At the DD-RSH-CAM level, Cu_{Mo} in 2H-MoS2 (remark: this method missed its lab check) shows a highest stable charge of 0.00 e and a lowest stable charge of -2 e.

According to DD-RSH-CAM, Au_{i} in fluorite CaF2 (remark: a lower state may be missing; the guest may have taken a host atom's site; a further charge may be stable; the carriers may be the host's own; a charge may not be stable; this method missed its lab check) has a highest stable charge of 3 e.